Formula & Space group & Theory & Remark & Result \\
\hline
Ba2AlSbTe5 & Cmc21 & r²SCAN+rVV10 & - & stiffness coefficient c11 68.6 GPa; stiffness coefficient c12 22.1 GPa; stiffness coefficient c13 28.2 GPa; stiffness coefficient c22 39.5 GPa; stiffness coefficient c23 31.1 GPa; stiffness coefficient c33 39.3 GPa \\
C13H22O & P21, no. 4 & r²SCAN+rVV10 & - & stiffness coefficient c44 4.9 GPa; stiffness coefficient c55 5.9 GPa; stiffness coefficient c66 4.4 GPa; stiffness coefficient c15 1.8 GPa; stiffness coefficient c25 -2.7 GPa; stiffness coefficient c35 0.6 GPa \\
RuNi2Sr6O12 & C2/m, no. 12 & r²SCAN+U & - & stiffness coefficient c11 211 GPa; stiffness coefficient c12 71.6 GPa; stiffness coefficient c13 72.9 GPa; stiffness coefficient c22 212 GPa; stiffness coefficient c23 77.2 GPa; stiffness coefficient c33 227 GPa \\
RhSe4 & P21/c, no. 14 & r²SCAN+rVV10 & - & stiffness coefficient c11 43.1 GPa; stiffness coefficient c12 17.3 GPa; stiffness coefficient c13 14.8 GPa; stiffness coefficient c22 105 GPa; stiffness coefficient c23 35.7 GPa; stiffness coefficient c33 110 GPa \\
In2SnGeTe4 & P2/m & r²SCAN+rVV10 & - & stiffness coefficient c44 27.5 GPa; stiffness coefficient c55 28.3 GPa; stiffness coefficient c66 20.6 GPa; stiffness coefficient c15 -10.0 GPa; stiffness coefficient c25 9.1 GPa; stiffness coefficient c35 -0.5 GPa \\
ZrS3 & Cmcm & r²SCAN+rVV10 & elastically unstable & stiffness coefficient c11 109 GPa; stiffness coefficient c12 8.3 GPa; stiffness coefficient c13 22.4 GPa; stiffness coefficient c22 48.1 GPa; stiffness coefficient c23 16.7 GPa; stiffness coefficient c33 155 GPa \\
Mg6Pd2Zn & P-3m1 & r2SCAN & - & stiffness coefficient c11 123 GPa; stiffness coefficient c12 49.8 GPa; stiffness coefficient c13 31.7 GPa; stiffness coefficient c33 117 GPa; stiffness coefficient c44 26.4 GPa; stiffness coefficient c14 -14.8 GPa \\
InCa2LiGe2 & Pnma, no. 62 & r2SCAN & - & stiffness coefficient c44 44.1 GPa; stiffness coefficient c55 43.7 GPa; stiffness coefficient c66 46.6 GPa \\
FePt3O8 & P63mc & r2SCAN & - & stiffness coefficient c11 284 GPa; stiffness coefficient c12 117 GPa; stiffness coefficient c13 78.6 GPa; stiffness coefficient c33 129 GPa; stiffness coefficient c44 52.4 GPa \\
Zr2TiC2 & C2/m & r2SCAN & - & stiffness coefficient c11 341 GPa; stiffness coefficient c12 81.2 GPa; stiffness coefficient c13 92.9 GPa; stiffness coefficient c22 379 GPa; stiffness coefficient c23 87.4 GPa; stiffness coefficient c33 326 GPa \\
Pd8Ge2P & C2/m & r2SCAN & - & stiffness coefficient c11 198 GPa; stiffness coefficient c12 140 GPa; stiffness coefficient c13 137 GPa; stiffness coefficient c22 244 GPa; stiffness coefficient c23 155 GPa; stiffness coefficient c33 216 GPa \\
Ga3Sr2Si & Fmmm, no. 69 & r2SCAN & - & stiffness coefficient c44 34.4 GPa; stiffness coefficient c55 60.4 GPa; stiffness coefficient c66 34.5 GPa \\
PtRu5Nb4 & C2/m, no. 12 & r2SCAN & - & stiffness coefficient c46 -19.8 GPa \\
PtIr2B2 & I4/mmm, no. 139 & r2SCAN & - & stiffness coefficient c11 456 GPa; stiffness coefficient c12 129 GPa; stiffness coefficient c13 204 GPa; stiffness coefficient c33 477 GPa; stiffness coefficient c44 129 GPa; stiffness coefficient c66 85.2 GPa \\
HgAsP & P3m1 & r²SCAN+rVV10 & - & stiffness coefficient c11 102 GPa; stiffness coefficient c12 19.8 GPa; stiffness coefficient c13 11.8 GPa; stiffness coefficient c33 29.7 GPa; stiffness coefficient c44 3.0 GPa; stiffness coefficient c14 -4.1 GPa \\
CdGeAsP & I212121, no. 24 & r2SCAN & - & stiffness coefficient c44 47.4 GPa; stiffness coefficient c55 46.4 GPa; stiffness coefficient c66 44.7 GPa \\